Computed values

With PET-OMat-S (machine-learned potential), we obtain for a 2D form of In4AlGa3S6Se2 a mixing enthalpy ΔH_mix with respect to In2Ga2S3Se and In2Al2S3Se in the same 2D structure of -2.987 meV per atom.